DFT results

r2SCAN run on a-InGaZnO4 (cooling rate 3 K/ps), Zn atom (bonded to 4 O; 2.69 Å from the defect) at an O vacancy (charge +2; the missing O was bonded to 1 In and 2 Ga; nearest metals Ga at 2.4 Å, Zn at 2.7 Å, Ga at 2.7 Å, In at 2.8 Å and Zn at 2.8 Å) (remark: such values missed their lab check; a learned potential made the glass) finished: nuclear quadrupole coupling constant C_Q of ⁶⁷Zn = 31.7 MHz, ηQ = 0.80